Simulation summary

Task: estimate the r2SCAN result for cadmium cyanamide (CdCN₂) [R-3m].
Answer: VB1–VB2 splitting 0.00 eV